DFT results

Formula, Symmetry, Theory, Shortest Rh–O distance [angstrom], Shortest Y–O distance [angstrom]
Y5Rh2O12, C2/m, r2SCAN meta-GGA, 1.93, 2.29